{"compound": "O vacancy in the vicinity of the a-In3GaZn2O8/a-Al2O3 interface", "system": "d = 3.2 Å from interface 1 into a-Al2O3, local coordination 3 × Al", "method": "HISS", "remark": "one site in one model; shallow levels aren't counted; a lower structure may be missing", "thermodynamically stable charge state for all Fermi levels in the gap of amorphous In3GaZn2O8 [e]": 2}
{"compound": "O vacancy in the vicinity of the a-In3GaZn2O8/a-HfO2 interface", "system": "d = 2.1 Å from interface 2 into a-HfO2, local coordination 4 × Hf", "method": "r²SCAN", "remark": "one site in one model; shallow levels aren't counted; a lower structure may be missing", "thermodynamically stable charge state for all Fermi levels in the gap of amorphous In3GaZn2O8 [e]": 2}